First-principles data

Calculations on GaVO4 [Cmcm] (-1.5% uniaxial strain along [100]) with GGA-PBEsol yield an E_strain of 1.664 meV per atom and a uniaxial stress σ (positive in tension) of -2.971 GPa. With rev-vdW-DF2, we obtain for PbFBr [#12] (remark: doubtful) a directional harmonic mean hole mass ⟨1/mh*⟩⁻¹ of 1.324 m_0.